Simulation summary

- PbSrTe4Zn2 in P2/m, #10: DFT-LDA (remark: doubtful: it includes the strain energy of another functional's geometry) formation energy from the elements -0.52 eV per atom
- MgScZr in I4mm, #107: WC formation energy from the elements -0.04 eV per atom
- BCsF2H2 in P1, #1: hybrid DFT (HSE06) formation energy from the elements -1.75 eV per atom
- CaCoY in Cmcm, #63, ferromagnetic order: DFT (PBEsol) formation energy from the elements -0.09 eV per atom